DFT results

Crystal  Space group  Functional  Result
MnAl2O5  C2/c  r²SCAN  D_calc 4.37 g/cm^3; energy above the lowest-energy combination of other phases 20 meV per atom; E_coh 5.88 eV/atom
CaCu4P2  P42/mnm  r²SCAN  bulk elastic modulus 115 GPa
N8NaSi4Ta2  Pnnm, no. 58  r²SCAN  magnetization M 0.0 μB per atom
CdCuS3Sc  R3m, no. 160  r²SCAN  r2SCAN electronic dielectric constant 7.78